Relaxed structures from a DFT study of interstitial N at the coincidence interface of C54 TiSi2(001) with N-terminated wurtzite AlN(000-1)

They can include metastable forms and reference structures, such as a clean host or a free molecule. Learned potentials proposed many of the starting structures, and made any amorphous part.

A periodic cell (Al36N37Si54Ti27), relaxed in r2SCAN with the first 30 atoms held:
154
Lattice="9.5153 0 0 4.7153 8.2648 0 1.3035 1.5472 25.1302" pbc="T T T"
N 5.257 5.02 20.749
N 11.582 5.033 20.733
N 3.676 2.253 20.753
N 8.428 5.037 20.828
N 9.986 7.765 20.846
N 6.824 7.767 20.883
N 6.841 2.275 20.965
N 10.032 2.282 20.958
N 13.161 7.754 20.977
Al 5.184 3.232 21.401
Al 11.701 3.245 21.384
Al 13.188 5.826 21.388
Al 6.824 5.908 21.403
Al 10.04 5.924 21.361
Al 8.422 8.72 21.412
Al 8.44 3.239 21.493
Al 11.546 8.679 21.51
Al 14.779 8.69 21.547
Si 3.765 4.089 23.588
Si 6.241 5.48 23.874
Si 10.752 5.456 23.879
Si 8.463 9.466 23.87
Ti 6.246 2.646 23.952
Ti 10.914 2.659 24.007
Si 8.569 3.918 23.984
Ti 8.534 6.824 24.014
Ti 13.298 6.858 23.999
Si 6.066 8.249 24.015
Si 11.073 8.272 23.987
Si 13.356 9.537 24.123
Ti 10.843 3.204 0.84
Si 1.397 0.474 0.949
Si 3.647 1.817 0.885
Ti 6.079 3.214 0.942
Si 3.738 4.604 0.939
Ti 8.427 7.337 0.934
Si 6.101 0.465 0.989
Si 8.448 1.813 0.997
Si 8.496 4.604 0.958
Si 10.794 5.942 0.987
Si 6.016 5.954 0.977
Ti 13.202 7.337 1.086
Si 3.741 0.498 3.059
Si 8.496 0.493 3.139
Si 1.286 1.837 3.064
Si 6.05 1.825 3.087
Ti 3.699 3.204 3.07
Ti 8.45 3.224 3.107
Si 6.104 4.607 3.098
Si 10.869 4.57 3.067
Si 3.65 5.913 3.132
Si 8.404 5.966 3.093
Ti 10.821 7.335 3.106
Ti 6.048 7.353 3.099
Ti 2.524 1.168 5.212
Ti 7.275 1.179 5.227
Si 9.691 2.541 5.221
Si 4.935 2.58 5.186
Si 2.48 3.892 5.224
Si 7.235 3.921 5.23
Ti 4.885 5.295 5.235
Ti 9.641 5.284 5.202
Si 7.283 6.69 5.23
Si 12.051 6.69 5.228
Si 4.839 8.034 5.242
Si 9.584 8.045 5.183
Ti 4.82 1.2 7.283
Si 4.866 3.869 7.345
Si 9.6 6.723 7.285
Ti 9.676 1.149 7.386
Si 2.564 2.585 7.379
Si 7.289 2.557 7.364
Si 9.648 3.912 7.352
Ti 7.277 5.315 7.391
Ti 12.069 5.3 7.356
Si 4.927 6.697 7.364
Si 7.2 8.035 7.378
Si 11.987 8.053 7.357
Si 5.95 0.653 9.305
Si 10.845 6.116 9.346
Si 8.335 1.752 9.475
Ti 10.748 3.096 9.54
Si 3.83 4.489 9.476
Si 8.601 4.635 9.472
Ti 6.193 3.347 9.567
Si 6.07 6.1 9.558
Ti 13.197 7.324 9.572
Ti 8.471 7.35 9.559
Si 6.098 8.636 9.565
Si 3.593 1.922 9.715
N 11.707 6.726 10.959
Si 7.31 5.543 11.54
Ti 11.724 8.786 11.503
Si 9.582 0.798 11.57
Ti 8.473 3.19 11.557
Ti 9.945 5.757 11.579
Si 12.78 5.52 11.683
Si 9.006 8.74 11.691
Si 5.398 2.61 11.759
Si 11.405 3.568 11.829
N 3.667 5.883 13.412
N 6.814 5.898 13.355
N 5.268 8.673 13.373
N 8.429 8.678 13.449
N 5.255 3.107 13.517
N 2.081 3.141 13.581
N 8.438 3.141 13.621
N 9.995 5.946 13.635
N 11.633 8.639 13.594
Al 6.831 7.735 13.918
Al 5.268 4.971 13.973
Al 8.42 4.979 14.025
Al 13.212 7.743 14.006
Al 3.664 2.218 14.07
Al 6.894 2.192 14.087
Al 9.998 2.207 14.071
Al 11.557 5.009 14.092
Al 10.041 7.76 14.079
N 5.257 4.99 15.881
N 8.403 4.996 15.945
N 6.825 7.748 15.856
N 13.206 7.736 15.916
N 3.676 2.233 15.952
N 6.855 2.231 15.977
N 10.027 2.213 15.961
N 11.61 4.998 15.97
N 10.001 7.775 15.971
Al 2.083 3.149 16.499
Al 5.277 3.153 16.486
Al 8.435 3.158 16.503
Al 3.685 5.923 16.489
Al 6.837 5.927 16.469
Al 9.989 5.929 16.466
Al 5.253 8.655 16.519
Al 8.4 8.657 16.491
Al 11.605 8.666 16.51
N 5.28 3.167 18.375
N 8.442 3.164 18.425
N 11.596 3.162 18.382
N 6.838 5.942 18.363
N 10 5.935 18.361
N 13.193 5.944 18.373
N 8.398 8.667 18.38
N 11.604 8.68 18.432
N 14.754 8.678 18.433
Al 3.681 2.246 18.895
Al 5.262 5.011 18.896
Al 8.426 5.016 18.927
Al 11.591 5.016 18.87
Al 9.996 7.76 18.94
Al 6.857 2.255 18.998
Al 10.029 2.254 19.008
Al 6.826 7.759 18.983
Al 13.177 7.755 19.022

A periodic cell (Al36N37Si54Ti27), relaxed in r2SCAN with the first 30 atoms held:
154
Lattice="9.5153 0 0 4.7153 8.2648 0 1.3035 1.5472 25.1302" pbc="T T T"
N 5.257 5.02 20.749
N 11.582 5.033 20.733
N 3.676 2.253 20.753
N 8.428 5.037 20.828
N 9.986 7.765 20.846
N 6.824 7.767 20.883
N 6.841 2.275 20.965
N 10.032 2.282 20.958
N 13.161 7.754 20.977
Al 5.184 3.232 21.401
Al 11.701 3.245 21.384
Al 13.188 5.826 21.388
Al 6.824 5.908 21.403
Al 10.04 5.924 21.361
Al 8.422 8.72 21.412
Al 8.44 3.239 21.493
Al 11.546 8.679 21.51
Al 14.779 8.69 21.547
Si 3.765 4.089 23.588
Si 6.241 5.48 23.874
Si 10.752 5.456 23.879
Si 8.463 9.466 23.87
Ti 6.246 2.646 23.952
Ti 10.914 2.659 24.007
Si 8.569 3.918 23.984
Ti 8.534 6.824 24.014
Ti 13.298 6.858 23.999
Si 6.066 8.249 24.015
Si 11.073 8.272 23.987
Si 13.356 9.537 24.123
Ti 10.827 3.161 0.837
Si 1.382 0.428 0.948
Si 3.63 1.769 0.887
Ti 6.06 3.168 0.947
Si 3.719 4.556 0.938
Ti 8.409 7.291 0.936
Si 6.084 0.421 0.991
Si 8.432 1.766 0.998
Si 8.479 4.558 0.958
Si 6 5.905 0.979
Si 10.777 5.899 0.985
Ti 13.184 7.289 1.086
Si 3.741 0.438 3.067
Si 8.484 0.433 3.141
Si 1.273 1.782 3.059
Si 6.033 1.771 3.097
Ti 3.694 3.142 3.071
Ti 8.434 3.17 3.109
Si 10.851 4.517 3.058
Si 6.092 4.55 3.105
Si 3.651 5.853 3.127
Si 8.392 5.905 3.094
Ti 6.037 7.3 3.1
Ti 10.807 7.283 3.108
Ti 2.5 1.076 5.208
Ti 7.254 1.09 5.224
Si 4.901 2.48 5.234
Si 9.662 2.451 5.22
Si 2.446 3.796 5.179
Si 7.206 3.83 5.234
Ti 4.86 5.203 5.244
Ti 9.619 5.195 5.209
Si 7.264 6.604 5.231
Si 12.02 6.587 5.206
Si 4.82 7.947 5.246
Si 9.552 7.944 5.211
Si 2.508 2.502 7.331
Ti 12.067 5.164 7.299
Si 12.004 7.913 7.299
Ti 4.826 1.063 7.353
Ti 9.609 1.061 7.393
Si 7.241 2.463 7.362
Si 4.811 3.781 7.388
Si 9.599 3.817 7.356
Ti 7.209 5.228 7.385
Si 4.881 6.61 7.394
Si 9.625 6.583 7.351
Si 7.161 7.944 7.357
Si 10.933 5.736 9.319
Si 10.762 8.51 9.349
Si 3.512 1.838 9.449
Si 8.287 1.752 9.475
Ti 6.138 3.296 9.533
Si 8.549 4.622 9.471
Ti 10.697 3.043 9.569
Si 5.99 6.012 9.551
Ti 8.411 7.319 9.59
Ti 13.128 7.294 9.572
Si 6.02 8.548 9.572
Si 3.769 4.4 9.774
N 9.922 7.903 10.997
Si 9.593 0.845 11.543
Ti 9.86 5.824 11.52
Ti 8.404 3.187 11.563
Si 7.301 5.588 11.558
Ti 11.667 8.922 11.562
Si 4.097 0.839 11.672
Si 12.625 5.897 11.696
Si 5.491 2.794 11.82
Si 11.525 3.732 11.761
N 6.801 5.961 13.365
N 5.261 8.739 13.357
N 8.431 8.755 13.41
N 2.111 3.254 13.526
N 3.66 5.966 13.457
N 5.272 3.223 13.566
N 8.458 3.199 13.621
N 9.974 5.995 13.616
N 11.604 8.683 13.603
Al 6.824 7.797 13.905
Al 10.03 2.286 14.038
Al 8.413 5.035 14.023
Al 5.25 5.068 14
Al 13.204 7.809 14.019
Al 3.675 2.32 14.069
Al 6.901 2.254 14.078
Al 11.557 5.099 14.089
Al 10.021 7.798 14.078
N 6.827 7.8 15.843
N 3.677 2.283 15.943
N 10.044 2.265 15.937
N 5.254 5.05 15.905
N 8.399 5.04 15.944
N 13.204 7.797 15.924
N 6.859 2.276 15.972
N 11.603 5.05 15.971
N 9.99 7.818 15.966
Al 5.284 3.203 16.482
Al 8.442 3.198 16.492
Al 11.601 3.201 16.499
Al 6.837 5.975 16.472
Al 9.983 5.97 16.47
Al 13.195 5.976 16.493
Al 5.256 8.709 16.512
Al 8.396 8.705 16.491
Al 11.6 8.714 16.507
N 5.281 3.192 18.373
N 8.446 3.187 18.418
N 11.598 3.19 18.38
N 6.84 5.972 18.365
N 9.998 5.961 18.362
N 13.19 5.974 18.377
N 8.396 8.694 18.378
N 11.6 8.706 18.431
N 14.756 8.708 18.428
Al 3.683 2.271 18.895
Al 5.261 5.036 18.894
Al 8.425 5.038 18.927
Al 11.591 5.042 18.871
Al 9.995 7.783 18.941
Al 6.857 2.278 18.996
Al 10.031 2.278 19.008
Al 6.825 7.784 18.984
Al 13.177 7.782 19.021

A periodic cell (Al36N37Si54Ti27), relaxed in r2SCAN with the first 30 atoms held:
154
Lattice="9.5153 0 0 4.7153 8.2648 0 1.3035 1.5472 25.1302" pbc="T T T"
N 5.257 5.02 20.749
N 11.582 5.033 20.733
N 3.676 2.253 20.753
N 8.428 5.037 20.828
N 9.986 7.765 20.846
N 6.824 7.767 20.883
N 6.841 2.275 20.965
N 10.032 2.282 20.958
N 13.161 7.754 20.977
Al 5.184 3.232 21.401
Al 11.701 3.245 21.384
Al 13.188 5.826 21.388
Al 6.824 5.908 21.403
Al 10.04 5.924 21.361
Al 8.422 8.72 21.412
Al 8.44 3.239 21.493
Al 11.546 8.679 21.51
Al 14.779 8.69 21.547
Si 3.765 4.089 23.588
Si 6.241 5.48 23.874
Si 10.752 5.456 23.879
Si 8.463 9.466 23.87
Ti 6.246 2.646 23.952
Ti 10.914 2.659 24.007
Si 8.569 3.918 23.984
Ti 8.534 6.824 24.014
Ti 13.298 6.858 23.999
Si 6.066 8.249 24.015
Si 11.073 8.272 23.987
Si 13.356 9.537 24.123
Ti 10.842 3.183 0.842
Si 1.398 0.453 0.948
Si 3.649 1.795 0.893
Ti 6.077 3.193 0.944
Si 3.737 4.58 0.938
Ti 8.427 7.318 0.937
Si 6.101 0.445 0.992
Si 8.445 1.788 0.996
Si 8.495 4.583 0.955
Si 6.016 5.934 0.979
Si 10.791 5.922 0.989
Ti 13.2 7.312 1.087
Si 3.759 0.471 3.068
Si 8.521 0.467 3.135
Si 1.306 1.81 3.068
Si 6.063 1.805 3.09
Ti 3.718 3.179 3.078
Ti 8.471 3.198 3.102
Si 10.891 4.541 3.07
Si 6.12 4.579 3.097
Si 3.676 5.886 3.138
Si 8.424 5.937 3.091
Ti 6.066 7.328 3.101
Ti 10.841 7.309 3.114
Ti 2.545 1.139 5.228
Ti 7.291 1.128 5.211
Si 4.948 2.54 5.214
Si 9.71 2.505 5.219
Si 2.489 3.852 5.233
Si 7.253 3.877 5.218
Ti 9.654 5.239 5.205
Ti 4.905 5.251 5.242
Si 7.304 6.649 5.224
Si 12.059 6.62 5.243
Si 4.854 7.99 5.24
Si 9.608 7.997 5.194
Ti 4.864 1.113 7.291
Si 7.327 2.491 7.319
Si 4.887 3.83 7.347
Si 9.628 6.649 7.309
Si 12.037 7.994 7.319
Ti 9.69 1.107 7.379
Si 2.601 2.547 7.423
Si 9.647 3.873 7.353
Ti 12.107 5.221 7.414
Ti 7.258 5.275 7.379
Si 4.932 6.66 7.378
Si 7.205 7.988 7.361
Si 10.78 5.953 9.343
Si 10.799 8.739 9.283
Si 8.361 1.712 9.456
Ti 10.693 3.064 9.535
Ti 6.242 3.284 9.461
Si 8.564 4.661 9.468
Si 6.069 6.076 9.548
Ti 8.435 7.335 9.539
Ti 13.199 7.282 9.534
Si 3.557 1.709 9.612
Si 6.047 8.586 9.592
Si 3.457 4.528 9.934
N 4.467 3.114 10.477
Ti 8.407 3.192 11.527
Ti 11.702 8.754 11.524
Si 9.567 0.801 11.573
Si 7.266 5.558 11.57
Ti 9.823 5.911 11.597
Si 9.093 8.553 11.717
Si 5.512 2.543 11.797
Si 11.239 3.8 11.786
Si 12.447 6.077 11.752
N 5.228 3.155 13.448
N 6.767 5.933 13.357
N 5.256 8.719 13.367
N 8.413 8.71 13.436
N 2.082 3.235 13.481
N 13.128 5.955 13.464
N 8.424 3.181 13.62
N 9.928 5.97 13.72
N 11.626 8.696 13.662
Al 6.816 7.771 13.918
Al 3.633 2.264 14.026
Al 10 2.269 14.039
Al 5.205 5.023 13.952
Al 8.38 5.004 14.049
Al 13.196 7.8 14.045
Al 6.898 2.235 14.106
Al 11.523 5.075 14.104
Al 10.038 7.788 14.084
N 3.658 2.268 15.915
N 10.026 2.251 15.939
N 5.232 5.016 15.87
N 6.81 7.777 15.854
N 13.2 7.778 15.947
N 6.835 2.274 15.988
N 8.368 5.016 15.967
N 11.592 5.023 15.983
N 9.986 7.81 15.986
Al 5.256 3.187 16.483
Al 8.424 3.186 16.506
Al 11.59 3.181 16.499
Al 6.81 5.952 16.47
Al 9.965 5.957 16.452
Al 13.183 5.953 16.488
Al 5.247 8.693 16.52
Al 8.387 8.689 16.481
Al 11.589 8.7 16.508
N 5.266 3.184 18.374
N 8.437 3.176 18.429
N 11.59 3.177 18.382
N 6.823 5.961 18.366
N 9.988 5.951 18.359
N 13.184 5.961 18.376
N 8.386 8.688 18.375
N 11.595 8.7 18.436
N 14.749 8.701 18.435
Al 3.672 2.26 18.896
Al 5.25 5.026 18.896
Al 8.416 5.032 18.921
Al 11.581 5.033 18.865
Al 9.988 7.775 18.931
Al 6.848 2.269 18.994
Al 10.024 2.27 19.009
Al 6.818 7.776 18.98
Al 13.17 7.773 19.015

A periodic cell (Al36N37Si54Ti27), relaxed in r2SCAN with the first 30 atoms held:
154
Lattice="9.5153 0 0 4.7153 8.2648 0 1.3035 1.5472 25.1302" pbc="T T T"
N 5.257 5.02 20.749
N 11.582 5.033 20.733
N 3.676 2.253 20.753
N 8.428 5.037 20.828
N 9.986 7.765 20.846
N 6.824 7.767 20.883
N 6.841 2.275 20.965
N 10.032 2.282 20.958
N 13.161 7.754 20.977
Al 5.184 3.232 21.401
Al 11.701 3.245 21.384
Al 13.188 5.826 21.388
Al 6.824 5.908 21.403
Al 10.04 5.924 21.361
Al 8.422 8.72 21.412
Al 8.44 3.239 21.493
Al 11.546 8.679 21.51
Al 14.779 8.69 21.547
Si 3.765 4.089 23.588
Si 6.241 5.48 23.874
Si 10.752 5.456 23.879
Si 8.463 9.466 23.87
Ti 6.246 2.646 23.952
Ti 10.914 2.659 24.007
Si 8.569 3.918 23.984
Ti 8.534 6.824 24.014
Ti 13.298 6.858 23.999
Si 6.066 8.249 24.015
Si 11.073 8.272 23.987
Si 13.356 9.537 24.123
Ti 10.843 3.197 0.839
Si 1.398 0.466 0.946
Si 3.648 1.809 0.889
Ti 6.079 3.207 0.942
Si 3.737 4.595 0.937
Ti 8.427 7.331 0.935
Si 6.102 0.458 0.989
Si 8.449 1.804 0.994
Si 8.496 4.599 0.955
Si 6.016 5.947 0.976
Si 10.793 5.938 0.987
Ti 13.202 7.328 1.081
Si 3.757 0.486 3.068
Si 8.504 0.48 3.13
Si 1.297 1.829 3.062
Si 6.047 1.82 3.09
Ti 3.71 3.195 3.072
Ti 8.457 3.214 3.101
Si 6.115 4.597 3.093
Si 10.875 4.561 3.063
Si 3.665 5.906 3.126
Si 8.411 5.956 3.093
Ti 6.06 7.345 3.096
Ti 10.825 7.329 3.109
Ti 2.529 1.152 5.214
Ti 7.285 1.172 5.208
Si 9.695 2.533 5.218
Si 4.94 2.565 5.22
Si 2.479 3.875 5.215
Si 7.244 3.903 5.228
Ti 4.896 5.266 5.226
Ti 9.65 5.275 5.202
Si 7.292 6.676 5.229
Si 12.053 6.66 5.213
Si 4.851 8.02 5.226
Si 9.592 8.027 5.213
Ti 4.843 1.17 7.343
Si 9.65 3.911 7.342
Si 4.93 6.664 7.324
Si 9.647 6.668 7.335
Si 11.992 8.042 7.276
Ti 9.684 1.133 7.374
Si 7.266 2.539 7.357
Si 2.596 2.582 7.356
Si 4.837 3.871 7.399
Ti 7.267 5.294 7.381
Ti 12.079 5.272 7.356
Si 7.224 8.018 7.381
Si 10.804 8.766 9.308
Si 8.396 1.834 9.435
Si 10.883 5.968 9.39
Ti 13.197 7.375 9.419
Ti 10.791 3.185 9.488
Si 8.585 4.646 9.477
Si 6.058 6.103 9.51
Ti 6.184 3.378 9.555
Ti 8.46 7.331 9.559
Si 6.096 8.654 9.597
Si 3.548 1.821 9.672
Si 3.753 4.572 9.747
Si 7.282 5.529 11.542
N 13.253 7.574 11.472
Ti 11.751 8.87 11.546
Ti 8.45 3.15 11.577
Ti 9.875 5.77 11.587
Si 12.584 5.947 11.719
Si 9.068 8.738 11.684
Si 14.374 8.962 11.665
Si 5.481 2.647 11.773
Si 11.295 3.648 11.81
N 6.785 5.907 13.356
N 5.286 8.697 13.434
N 8.439 8.693 13.434
N 5.241 3.139 13.501
N 2.09 3.173 13.53
N 3.623 5.864 13.483
N 8.442 3.158 13.639
N 11.617 8.662 13.642
N 9.954 5.956 13.67
Al 6.846 7.742 13.934
Al 5.228 4.993 13.977
Al 8.394 4.992 14.044
Al 13.195 7.736 14.009
Al 3.659 2.238 14.054
Al 6.889 2.212 14.088
Al 10.008 2.237 14.083
Al 11.532 5.03 14.1
Al 10.036 7.769 14.093
N 3.669 2.246 15.94
N 5.249 5 15.892
N 6.828 7.757 15.865
N 13.202 7.751 15.928
N 10.031 2.231 15.968
N 6.846 2.25 15.983
N 8.386 5.004 15.962
N 11.593 5.001 15.984
N 9.993 7.786 15.986
Al 2.082 3.162 16.509
Al 5.271 3.166 16.488
Al 8.429 3.168 16.507
Al 3.674 5.933 16.485
Al 6.825 5.935 16.478
Al 9.977 5.937 16.467
Al 5.25 8.665 16.517
Al 8.397 8.67 16.496
Al 11.601 8.68 16.504
N 5.275 3.172 18.379
N 8.44 3.168 18.431
N 11.595 3.167 18.39
N 6.832 5.949 18.372
N 9.994 5.941 18.366
N 13.187 5.95 18.375
N 8.394 8.676 18.385
N 11.601 8.688 18.434
N 14.752 8.685 18.434
Al 3.679 2.251 18.897
Al 5.256 5.017 18.895
Al 8.421 5.021 18.926
Al 11.587 5.023 18.867
Al 9.994 7.766 18.936
Al 6.853 2.259 18.995
Al 10.027 2.258 19.007
Al 6.822 7.766 18.982
Al 13.174 7.761 19.016

A periodic cell (Al36N37Si54Ti27), relaxed in r2SCAN with the first 30 atoms held:
154
Lattice="9.5153 0 0 4.7153 8.2648 0 1.3035 1.5472 25.1302" pbc="T T T"
N 5.257 5.02 20.749
N 11.582 5.033 20.733
N 3.676 2.253 20.753
N 8.428 5.037 20.828
N 9.986 7.765 20.846
N 6.824 7.767 20.883
N 6.841 2.275 20.965
N 10.032 2.282 20.958
N 13.161 7.754 20.977
Al 5.184 3.232 21.401
Al 11.701 3.245 21.384
Al 13.188 5.826 21.388
Al 6.824 5.908 21.403
Al 10.04 5.924 21.361
Al 8.422 8.72 21.412
Al 8.44 3.239 21.493
Al 11.546 8.679 21.51
Al 14.779 8.69 21.547
Si 3.765 4.089 23.588
Si 6.241 5.48 23.874
Si 10.752 5.456 23.879
Si 8.463 9.466 23.87
Ti 6.246 2.646 23.952
Ti 10.914 2.659 24.007
Si 8.569 3.918 23.984
Ti 8.534 6.824 24.014
Ti 13.298 6.858 23.999
Si 6.066 8.249 24.015
Si 11.073 8.272 23.987
Si 13.356 9.537 24.123
Ti 10.824 3.166 0.834
Si 1.381 0.435 0.945
Si 3.629 1.778 0.881
Ti 6.059 3.174 0.945
Si 3.718 4.563 0.938
Ti 8.408 7.298 0.929
Si 6.082 0.425 0.989
Si 8.43 1.769 0.995
Si 8.476 4.563 0.954
Si 5.998 5.912 0.975
Si 10.774 5.904 0.983
Ti 13.182 7.294 1.085
Si 3.723 0.445 3.056
Si 8.474 0.443 3.138
Si 1.259 1.79 3.051
Si 6.024 1.778 3.088
Ti 3.68 3.151 3.068
Ti 8.424 3.179 3.1
Si 10.852 4.52 3.059
Si 6.076 4.556 3.1
Si 3.632 5.864 3.132
Si 8.383 5.919 3.079
Ti 6.021 7.308 3.093
Ti 10.8 7.288 3.105
Ti 2.486 1.104 5.194
Ti 7.24 1.097 5.221
Si 4.896 2.499 5.214
Si 9.651 2.465 5.215
Si 2.435 3.806 5.209
Si 7.199 3.836 5.226
Ti 4.851 5.219 5.241
Ti 9.606 5.197 5.182
Si 7.247 6.615 5.206
Si 12.006 6.602 5.229
Si 4.806 7.961 5.242
Si 9.546 7.967 5.184
Ti 4.81 1.09 7.326
Si 7.238 2.464 7.348
Si 9.616 3.831 7.348
Si 9.618 6.588 7.256
Si 7.14 7.976 7.296
Si 11.959 7.965 7.342
Ti 9.611 1.083 7.382
Si 2.532 2.49 7.394
Si 4.775 3.781 7.357
Ti 7.192 5.243 7.368
Ti 12.04 5.191 7.355
Si 4.853 6.624 7.398
Si 10.79 5.878 9.316
Si 8.483 4.545 9.427
Ti 8.397 7.275 9.387
Si 10.713 8.675 9.366
Si 8.293 1.739 9.483
Ti 6.083 3.208 9.479
Si 6.027 8.549 9.52
Ti 10.7 3.028 9.564
Si 5.977 5.982 9.582
Ti 13.132 7.314 9.569
Si 3.619 1.751 9.657
Si 3.787 4.509 9.748
N 8.293 7.09 11.4
Si 9.612 0.852 11.543
Ti 8.407 3.226 11.576
Ti 9.833 5.818 11.56
Ti 11.705 8.872 11.578
Si 7.236 5.696 11.675
Si 12.548 5.946 11.707
Si 9.05 8.661 11.714
Si 5.603 2.705 11.806
Si 11.443 3.748 11.767
N 6.792 5.943 13.438
N 5.293 8.73 13.357
N 2.124 3.237 13.501
N 5.263 3.194 13.517
N 3.652 5.957 13.454
N 8.464 8.766 13.473
N 8.466 3.19 13.635
N 9.982 5.964 13.674
N 11.663 8.675 13.652
Al 6.861 7.806 13.933
Al 10.041 2.273 14.04
Al 5.231 5.037 14.002
Al 13.242 7.796 14.038
Al 6.914 2.236 14.085
Al 3.684 2.293 14.061
Al 8.424 5.011 14.069
Al 11.567 5.079 14.107
Al 10.064 7.792 14.082
N 3.686 2.281 15.946
N 10.054 2.257 15.941
N 5.254 5.03 15.907
N 6.838 7.793 15.867
N 13.229 7.781 15.944
N 6.863 2.274 15.98
N 8.403 5.027 15.976
N 11.617 5.033 15.987
N 10.011 7.808 15.983
Al 2.097 3.189 16.508
Al 5.287 3.192 16.492
Al 8.449 3.186 16.503
Al 3.689 5.963 16.503
Al 6.838 5.965 16.477
Al 9.995 5.963 16.471
Al 5.271 8.701 16.525
Al 8.414 8.698 16.487
Al 11.615 8.704 16.505
N 5.285 3.186 18.381
N 8.451 3.179 18.428
N 11.602 3.183 18.388
N 6.84 5.966 18.371
N 10.004 5.955 18.368
N 13.195 5.968 18.386
N 8.404 8.691 18.38
N 11.609 8.702 18.434
N 14.762 8.705 18.438
Al 3.687 2.264 18.896
Al 5.265 5.03 18.896
Al 8.429 5.034 18.924
Al 11.594 5.036 18.87
Al 10.002 7.78 18.936
Al 6.862 2.272 18.996
Al 10.036 2.273 19.011
Al 6.832 7.78 18.982
Al 13.182 7.778 19.02

A periodic cell (Al36N37Si54Ti27), relaxed in r2SCAN with the first 30 atoms held:
154
Lattice="9.5153 0 0 4.7153 8.2648 0 1.3035 1.5472 25.1302" pbc="T T T"
N 5.257 5.02 20.749
N 11.582 5.033 20.733
N 3.676 2.253 20.753
N 8.428 5.037 20.828
N 9.986 7.765 20.846
N 6.824 7.767 20.883
N 6.841 2.275 20.965
N 10.032 2.282 20.958
N 13.161 7.754 20.977
Al 5.184 3.232 21.401
Al 11.701 3.245 21.384
Al 13.188 5.826 21.388
Al 6.824 5.908 21.403
Al 10.04 5.924 21.361
Al 8.422 8.72 21.412
Al 8.44 3.239 21.493
Al 11.546 8.679 21.51
Al 14.779 8.69 21.547
Si 3.765 4.089 23.588
Si 6.241 5.48 23.874
Si 10.752 5.456 23.879
Si 8.463 9.466 23.87
Ti 6.246 2.646 23.952
Ti 10.914 2.659 24.007
Si 8.569 3.918 23.984
Ti 8.534 6.824 24.014
Ti 13.298 6.858 23.999
Si 6.066 8.249 24.015
Si 11.073 8.272 23.987
Si 13.356 9.537 24.123
Ti 10.848 3.196 0.836
Si 1.403 0.466 0.946
Si 3.651 1.807 0.883
Ti 6.082 3.208 0.942
Si 3.742 4.598 0.933
Ti 8.431 7.329 0.933
Si 6.103 0.458 0.985
Si 8.453 1.805 0.996
Si 8.5 4.596 0.955
Si 6.023 5.948 0.98
Si 10.797 5.935 0.983
Ti 13.207 7.33 1.085
Si 3.766 0.487 3.055
Si 8.523 0.484 3.14
Si 1.31 1.827 3.063
Si 6.068 1.817 3.082
Ti 3.725 3.194 3.058
Ti 8.475 3.214 3.105
Si 6.126 4.596 3.098
Si 10.893 4.556 3.061
Si 3.681 5.901 3.127
Si 8.429 5.956 3.09
Ti 6.069 7.347 3.102
Ti 10.847 7.326 3.099
Ti 2.553 1.149 5.215
Ti 7.291 1.161 5.211
Si 9.718 2.516 5.23
Si 4.954 2.577 5.191
Si 2.497 3.872 5.197
Si 7.262 3.895 5.223
Ti 4.914 5.286 5.238
Ti 9.665 5.258 5.194
Si 7.314 6.677 5.229
Si 12.066 6.658 5.213
Si 9.606 8.007 5.174
Si 4.858 8.027 5.253
Ti 4.905 1.161 7.25
Si 9.664 3.911 7.349
Ti 12.107 5.266 7.347
Si 9.67 6.661 7.292
Si 12.075 8.02 7.303
Ti 9.735 1.134 7.438
Si 2.581 2.547 7.363
Si 7.31 2.531 7.363
Si 4.877 3.877 7.356
Ti 7.267 5.287 7.371
Si 4.955 6.695 7.392
Si 7.24 8.011 7.386
Si 10.824 8.765 9.236
Si 10.861 5.933 9.342
Si 3.832 2.067 9.392
Si 8.353 1.779 9.476
Ti 10.754 3.172 9.502
Ti 6.155 3.355 9.55
Si 8.56 4.634 9.466
Si 6.093 6.096 9.536
Ti 8.51 7.335 9.508
Ti 13.215 7.345 9.55
Si 3.707 4.554 9.736
Si 6.128 8.649 9.729
N 3.095 0.84 10.499
Ti 9.833 5.838 11.549
Ti 11.657 8.773 11.509
Si 9.507 0.782 11.626
Ti 8.41 3.174 11.58
Si 7.28 5.548 11.572
Si 12.5 5.998 11.712
Si 5.568 2.614 11.808
Si 11.365 3.785 11.775
Si 8.984 8.667 11.769
N 6.767 5.912 13.363
N 5.235 8.69 13.399
N 5.236 3.14 13.515
N 2.091 3.213 13.491
N 3.62 5.934 13.454
N 8.394 8.686 13.465
N 8.43 3.162 13.636
N 9.938 5.947 13.684
N 11.593 8.639 13.655
Al 6.792 7.743 13.943
Al 10.008 2.249 14.044
Al 5.206 5.004 13.966
Al 8.385 4.993 14.047
Al 13.175 7.768 14.05
Al 6.884 2.195 14.085
Al 3.643 2.257 14.051
Al 11.53 5.06 14.099
Al 10.022 7.748 14.112
N 10.028 2.237 15.944
N 3.655 2.251 15.935
N 5.231 5.007 15.885
N 6.804 7.76 15.869
N 6.839 2.249 15.982
N 8.371 5.005 15.966
N 11.589 5.011 15.982
N 9.975 7.787 16
N 13.19 7.761 15.952
Al 5.262 3.17 16.479
Al 8.422 3.168 16.499
Al 11.588 3.169 16.505
Al 3.666 5.939 16.495
Al 6.81 5.936 16.478
Al 9.964 5.937 16.469
Al 5.239 8.679 16.523
Al 8.379 8.674 16.495
Al 11.584 8.684 16.514
N 5.268 3.175 18.373
N 8.436 3.168 18.426
N 11.588 3.17 18.386
N 9.988 5.941 18.367
N 6.824 5.952 18.371
N 13.182 5.952 18.381
N 8.384 8.679 18.384
N 11.591 8.69 18.44
N 14.746 8.692 18.438
Al 3.673 2.254 18.896
Al 5.25 5.017 18.896
Al 8.415 5.021 18.925
Al 11.581 5.024 18.869
Al 9.986 7.767 18.935
Al 6.848 2.262 18.994
Al 10.022 2.263 19.01
Al 6.816 7.768 18.983
Al 13.168 7.765 19.018
